Computed values

We ran GGA-PBEsol on Zn₇Hf₆ (space group R3̄m) and found that its volume is 16.8 Å3/atom.

We ran r²SCAN on Al₆Zn₂Fe (space group P6̄2m) (-0.5% biaxial strain in the (0001) plane) and found that its volume is 14.5 Å3/atom.

When VTe (space group Cmcm) is calculated with HSE12s, the calculated bandgap is 0.59 eV.

We ran r²SCAN on CuCoO₄ (space group Cmmm) and found that its magnetization M is 0.56 Bohr magnetons per atom.

We ran MS1 on Cd4HgS4Te (space group Cm) (remark: doubtful: it includes the strain energy of another functional's geometry) and found that its formation energy from the elements is -0.51 eV/atom.

We ran r²SCAN+D3(BJ)-ATM on AgLi₂NaI₄ (space group I4̄) and found that its volume is 35.2 Å3/atom.

We ran r²SCAN on InAl₅Ag₁₂ (space group P6̄2m) and found that its formation energy from the elements is -0.04 eV/atom.

We ran DFT-LDA on C₆H₄ClNO₂ (space group P1̄) (at 1.5 GPa) and found that its CBM effective mass is 1.37 m0.